At the optB88-vdW//rev-vdW-DF2 level, CH₃CCHC_ads on ruthenium (101̄1) (remark: the same calculation in rev-vdW-DF2 missed its lab check) shows a formation energy referenced to gas-phase CH₄ and H₂ of 2.74 eV. At the HISS level, a molecule of O₂ occupying an interstice of a low-density amorphous InGaZnO₄ network (mass density 4.75 g/cm³) (at a site beside a void where it rests at charge 0 as a triplet O2 molecule, with O bonded to no metal, and O bonded to no metal, Fermi level at the conduction band minimum, against O2 gas) (remark: a learned potential made the glass; not checked against measurements, and a related check on crystals missed; without dispersion; one site in one model; includes a lasting rearrangement of the glass) shows an energy required to form the defect in charge state -2 of -1.23 eV. According to rev-vdW-DF2, BHOC(CH₃)(CHC(CH₃)(O))* on Mo(111) (remark: this method missed its lab check) has a formation energy (gas-phase reference states: BH₃, H₂O, CH₄, H₂) of 0.69 eV.